Computed values

We ran GGA-PBEsol on La,Sc-codoped polar orthorhombic (Pca2_1) HfO₂ with La on 3.12% and Sc on 3.12% of the cation sites and compensating vacancies on 1.56% of the O sites (stress-free, one quasi-random Hf30LaScO63 cell) (remark: not checked against measurements) and found that its Hill bulk modulus is 208 GPa and its Hill shear modulus is 105 GPa.
We ran DFT-LDA on the polar Pca2₁ phase of HfO₂ with 6.25 cat.% Sr and compensating vacancies on 3.12% of O sites, the Sr filling adjacent cation planes perpendicular to b in turn (stress-free, Hf30Sr2O62 cell) (remark: not checked against measurements) and found that its Hill bulk modulus is 214 GPa and its Hill shear modulus is 104 GPa.